Task: estimate the r2SCAN+rVV10 result for the (100) surface of In2AsSe (P4/mmm).
Answer: electron work function 4.25 eV

Task: estimate the r2SCAN+rVV10 result for the In1 N3 Y4(10$\bar{1}$2) surface (P6$_3$/mmc).
Answer: electron work function 2.92 eV

Task: estimate the r²SCAN result for the N1 Zr6(10$\bar{1}$6) surface (P$\bar{3}$m1).
Answer: electron work function 3.34 eV

Task: estimate the r²SCAN result for the In1 Ru4 Zr3(01$\bar{1}$5) surface (R$\bar{3}$m).
Answer: electron work function 3.73 eV

Task: estimate the PBEsol result for the C5 Nb5 Zr1(101) surface (C2/m).
Answer: electron work function 3.80 eV

Task: estimate the r2SCAN+rVV10 result for the Sn1 Te3(210) surface (P4/mmm).
Answer: electron work function 4.49 eV

Task: estimate the r2SCAN+rVV10 result for the Al2 Mg1 Sc1(211) surface (P4/mmm).
Answer: electron work function 3.83 eV

Q: What does r²SCAN give for the Dy1 Mn1 Os1(011) surface (Imma)?
A: The electron work function is 2.85 eV.

Q: What does LDA give for the (100) surface of ZrOs (Pm-3m)?
A: The electron work function is 3.91 eV.

Task: estimate the r²SCAN result for the N2 Nb1 Zr1(110) surface (P4/mmm).
Answer: electron work function 2.56 eV

Q: What does r²SCAN give for the Hf3 Ni5(110) surface (Cmcm) (spin-restricted)?
A: The electron work function is 4.07 eV.

Q: What does r²SCAN give for the Ba3 In1 N1(100) surface (C2/m)?
A: The electron work function is 2.58 eV.

Q: What does r²SCAN give for the C3 Ta2 V2(10$\bar{1}$4) surface (R$\bar{3}$m)?
A: The electron work function is 3.22 eV.

Q: What does r²SCAN give for the Cu1 Ge3 Nd2(113) surface (Fmmm)?
A: The electron work function is 3.93 eV.

Q: What does r²SCAN give for the Ge1 Ni1 Zr1(101) surface (Pnma) (spin-restricted)?
A: The electron work function is 3.51 eV.

Q: What does r2SCAN+rVV10 give for the cubic barium metaplumbate(100) surface (Pm$\bar{3}$m)?
A: The electron work function is 4.31 eV.